Simulation summary

CoIr2NiSi4 in Pm, monoclinic, shear strain of +1.8% between the [001] and [010] directions | MACE-MPA-0 (machine-learned potential) | ΔE vs. the undeformed cell: 1.734 meV atom⁻¹ | shear stress: 2.308 GPa
GeSi2O6 in C222, -1.5% biaxial strain in the (001) plane | rigid-ion Morse (force field) | ΔE vs. the undeformed cell: 2.771 meV atom⁻¹ | average in-plane stress (tensile positive): -2.003 GPa
CN3Ti4 in Cmmm, orthorhombic, +2.4% strain applied along the [001] axis | GFN1-xTB (tight binding) | ΔE vs. the undeformed cell: 5.046 meV atom⁻¹ | σ (uniaxial, tension positive): 6.566 GPa
rutile VO2 in P42/mnm, +1.5% biaxial strain in the (110) plane | CHGNet 0.3.0 (machine-learned potential) (remark: doubtful: it relaxed to a cell whose proportions differ from the given one's by over 8%) | ΔE vs. the undeformed cell: 5.898 meV atom⁻¹ | average in-plane stress (tensile positive): 6.291 GPa
MoW2 in Fmmm, orthorhombic, uniaxial [010] strain of +1.5%, laterally clamped | PET-MAD-S 1.6 (machine-learned potential) | ΔE vs. the undeformed cell: 4.183 meV atom⁻¹ | σ (uniaxial, tension positive): 5.575 GPa
In2GaAlAs4 in Pm, -1% biaxial strain in the (001) plane | PBE | ΔE vs. the undeformed cell: 1.962 meV atom⁻¹ | average in-plane stress (tensile positive): -1.118 GPa
AlAsInP in P3m1, trigonal, +0.5% (0001) biaxial strain | PBEsol | ΔE vs. the undeformed cell: 0.542 meV atom⁻¹ | average in-plane stress (tensile positive): 0.737 GPa
Ge3Si in C2/m, monoclinic, -2% (001) biaxial strain | PBEsol | ΔE vs. the undeformed cell: 8.836 meV atom⁻¹ | average in-plane stress (tensile positive): -3.270 GPa
Bi4GeTe7 in P-3m1, trigonal, (0001)-plane biaxial strain: +3%, cell clamped out of plane | GFN1-xTB (tight binding) | ΔE vs. the undeformed cell: 17.82 meV atom⁻¹ | average in-plane stress (tensile positive): 2.995 GPa
Ge3N4 in P31c, trigonal, -2% (10-10) biaxial strain | PBEsol | ΔE vs. the undeformed cell: 10.53 meV atom⁻¹ | average in-plane stress (tensile positive): -6.827 GPa
Nb2S8TiV in Cm, monoclinic, (001)-plane biaxial strain: +3%, cell clamped out of plane | PET-OMat-S (machine-learned potential) | ΔE vs. the undeformed cell: 16.73 meV atom⁻¹ | average in-plane stress (tensile positive): 3.698 GPa
cubic O3SrTi in Pm-3m, cubic, +1% (001) biaxial strain | r2SCAN | ΔE vs. the undeformed cell: 2.651 meV atom⁻¹ | average in-plane stress (tensile positive): 3.784 GPa
MoSi4Ti2W in Pmm2, orthorhombic, -1.5% (001) biaxial strain | MACE-MPA-0 (machine-learned potential) (remark: doubtful: it relaxed to a cell whose proportions differ from the given one's by over 8%) | ΔE vs. the undeformed cell: 4.714 meV atom⁻¹ | average in-plane stress (tensile positive): -3.341 GPa
Sc2InGaSe6 in R3, +2% biaxial strain in the (0001) plane, other dimensions held | SevenNet-0 (machine-learned potential) | ΔE vs. the undeformed cell: 8.147 meV atom⁻¹ | average in-plane stress (tensile positive): 2.560 GPa
ilmenite-type AsLiO3, -0.8% (0001) biaxial strain | PET-OMAD-S (machine-learned potential) | ΔE vs. the undeformed cell: 1.599 meV atom⁻¹ | average in-plane stress (tensile positive): -3.288 GPa
GeSi2Sn in P3m1, trigonal, -3% (0001) biaxial strain | PET-OMAD-S (machine-learned potential) | ΔE vs. the undeformed cell: 20.15 meV atom⁻¹ | average in-plane stress (tensile positive): -4.709 GPa
Cu4In3Sn in Pmm2, orthorhombic, +2% strain applied along the [100] axis | PET-OMat-S (machine-learned potential) | ΔE vs. the undeformed cell: 1.278 meV atom⁻¹ | σ (uniaxial, tension positive): 1.008 GPa
2H-SiC in P63mc, -2.25% uniaxial strain along [11-20], other dimensions held | PET-OMat-S (machine-learned potential) | ΔE vs. the undeformed cell: 8.533 meV atom⁻¹ | σ (uniaxial, tension positive): -11.69 GPa
Ge5SiSn2 in P3m1, trigonal, shear strain of +2.4% between the [0001] and [11-20] directions | GFN1-xTB (tight binding) | ΔE vs. the undeformed cell: 0.988 meV atom⁻¹ | shear stress: 0.508 GPa
Bi2S3 in R-3m, rhombohedral, -2% strain applied along the [11-20] axis | PBE+D3(BJ) | ΔE vs. the undeformed cell: 2.441 meV atom⁻¹ | σ (uniaxial, tension positive): -1.478 GPa
AlIn3Sb4 in R3m, rhombohedral, +4.5% (0001) biaxial strain | PBEsol | ΔE vs. the undeformed cell: 35.69 meV atom⁻¹ | average in-plane stress (tensile positive): 3.588 GPa
Co2Fe in C2/m, monoclinic, +0.75% strain applied along the [001] axis | MEAM (force field) | ΔE vs. the undeformed cell: 0.653 meV atom⁻¹ | σ (uniaxial, tension positive): 2.426 GPa
InN2Sc in R-3m, rhombohedral, +3% (10-10) biaxial strain | PET-OMAD-S+D3(BJ) (machine-learned potential) | ΔE vs. the undeformed cell: 23.18 meV atom⁻¹ | average in-plane stress (tensile positive): 10.12 GPa
Ba2O6TiZr in P4/mmm, tetragonal, +1.5% strain applied along the [110] axis | PBEsol | ΔE vs. the undeformed cell: 2.359 meV atom⁻¹ | σ (uniaxial, tension positive): 3.784 GPa